Calculated properties

* Ba1 Cu1 Ta1 Te4 (I222, #23): r²SCAN volume 35.5 Å³ per atom
* Ca1 In2 Sb2 (R-3m, #166): r2SCAN+rVV10 ΔE_f -0.57 eV per atom